{"formula": "D0a Ni3Ta", "case": "r²SCAN geometry, a < c < b setting", "xc": "PBEsol + Boltzmann transport with a constant mean free path", "remark": "the same calculation in r2SCAN missed its lab check; so anisotropic that a polycrystal's value can lie far from the mean", "apparent carrier conc. n_Hall at 295 K (from magnitude of avg. RH) [×10²² cm⁻³]": 5.16, "ratio of Hall mobility to mean free path (in nm) at 295 K [cm2/V·s]": 0.908}
{"formula": "PdBa2", "sg": "Pnma", "case": "r2SCAN-relaxed structure, b < a < c", "xc": "PBEsol + Boltzmann transport with a constant mean free path", "remark": "the same calculation in r2SCAN missed its lab check; so anisotropic that a polycrystal's value can lie far from the mean", "apparent carrier conc. n_Hall at 295 K (from magnitude of avg. RH) [×10²² cm⁻³]": 0.975, "ratio of Hall mobility to mean free path (in nm) at 295 K [cm2/V·s]": 1.78}
{"formula": "Li5In4", "sg": "P-3m1", "case": "r2SCAN structure", "xc": "r2SCAN + SOC + Boltzmann transport with a constant mean free path", "remark": "the same calculation in r2SCAN missed its lab check", "apparent carrier conc. n_Hall at 295 K (from magnitude of avg. RH) [×10²² cm⁻³]": 0.809, "ratio of Hall mobility to mean free path (in nm) at 295 K [cm2/V·s]": 3.13}
{"formula": "La3Al11", "sg": "Immm", "case": "r2SCAN structure, axes a < b < c", "xc": "r2SCAN + SOC + Boltzmann transport with a constant mean free path", "remark": "the same calculation in r2SCAN missed its lab check; the mean Hall coefficient's sign depends on the scattering that is assumed", "apparent carrier conc. n_Hall at 295 K (from magnitude of avg. RH) [×10²² cm⁻³]": 7.85, "ratio of Hall mobility to mean free path (in nm) at 295 K [cm2/V·s]": 0.306}
{"formula": "Nb2Se3", "sg": "P21/m", "case": "r2SCAN structure, axes b < a < c", "xc": "r2SCAN + SOC + Boltzmann transport with a constant mean free path", "remark": "the same calculation in r2SCAN missed its lab check; so anisotropic that a polycrystal's value can lie far from the mean", "apparent carrier conc. n_Hall at 295 K (from magnitude of avg. RH) [×10²² cm⁻³]": 3.43, "ratio of Hall mobility to mean free path (in nm) at 295 K [cm2/V·s]": 0.378}
{"formula": "Rh5Si3", "sg": "Pbam", "case": "r2SCAN-optimized geometry with lattice parameters c < a < b", "xc": "r2SCAN + Boltzmann transport with a constant mean free path", "remark": "this method missed its lab check", "apparent carrier conc. n_Hall at 295 K (from magnitude of avg. RH) [×10²² cm⁻³]": 3.50, "ratio of Hall mobility to mean free path (in nm) at 295 K [cm2/V·s]": 0.949}
{"formula": "rock-salt scandium monosulphide", "sg": "Fm-3m", "case": "at the r2SCAN equilibrium geometry", "xc": "HSE06 + Boltzmann transport with a constant mean free path", "remark": "the same calculation in r2SCAN missed its lab check", "apparent carrier conc. n_Hall at 295 K (from magnitude of avg. RH) [×10²² cm⁻³]": 3.49, "ratio of Hall mobility to mean free path (in nm) at 295 K [cm2/V·s]": 2.08}
{"formula": "Cr3Si-type Nb3Sb", "case": "at the r2SCAN equilibrium geometry", "xc": "LAK + Boltzmann transport with a constant mean free path", "remark": "the same calculation in r2SCAN missed its lab check; the mean Hall coefficient's sign depends on the scattering that is assumed", "apparent carrier conc. n_Hall at 295 K (from magnitude of avg. RH) [×10²² cm⁻³]": 0.812, "ratio of Hall mobility to mean free path (in nm) at 295 K [cm2/V·s]": 2.41}